Simulation summary

compound, symmetry, system, theory, remark, result
Ti4C2PSe, P-6m2, -, PBEsol, -, formation energy -1.1 eV/atom
hexagonal ZnTiO3, -, "+3% biaxial strain in the (0001) plane, other dimensions held", rigid-ion Morse (force field), -, E_strained − E_unstrained 24.69 meV/atom; direction-averaged in-plane stress σ_ip (positive for tension) 11.87 GPa
TiNb3S8 (titanium niobium sulfide), P-3m1, -1% biaxial strain in the (0001) plane, HSE06+D3(BJ), -, theoretical E_g 0.0 eV
Hf-Fe-Ir compound Hf2FeIr3, Cmmm, -, PET-OMat-S (machine-learned potential), -, V/N 16 A^3/atom
Ti2TaRu, Ama2, -, r2SCAN, -, formation energy -0.3 eV/atom
C5H4P2O3Se2, P-1, -, LDA, doubtful: it includes the strain energy of another functional's geometry, formation energy -0.1 eV/atom
HfMoS2Te2, P3m1, -, LDA, doubtful: it includes the strain energy of another functional's geometry, formation energy -0.8 eV/atom
Hf4C2AsS, P-6m2, +0.5% uniaxial strain along [0001], r2SCAN, -, mean strain normal to the load axis -0.144 %